DFT results

Hf5O2N5 (space group C2/m) was studied in r²SCAN, where its interband ε2 (3 eV) equals 2.0 and its interband ε2 (5 eV) equals 6.4.